{"compound": "diamond cubic Si", "system": "Bi_Si–N_i center, charge +1, spin 1/2, about Cs symmetry, nucleus: Si with 4 Si at 2.34 to 2.36 Å, 5.73 Å from the atom with the most spin, mean of 2 alike", "method": "DD-PBE0 on HSE06 geometries", "remark": "sensitive to the k-mesh; the isotropic part lacks core polarization", "²⁹Si isotropic hyperfine coupling constant [MHz]": -8.03, "silicon-29 dipolar hyperfine coupling constant (A∥ − A_iso)/2 [MHz]": -1.05}
{"compound": "4H-SiC", "space_group": "P63mc", "system": "Be on C's site, 4H polytype, charge -1, spin 1/2, on the quasi-cubic site of C, about Cs symmetry, nucleus: Si with 3 C at 1.88 to 1.92 Å and 1 Be at 2.02 Å, 2.02 Å from the atom with the most spin, mean of 2 alike", "method": "r2SCAN on HSE06 geometries", "remark": "the isotropic part lacks core polarization", "²⁹Si isotropic hyperfine coupling constant [MHz]": -157, "silicon-29 dipolar hyperfine coupling constant (A∥ − A_iso)/2 [MHz]": -28.5}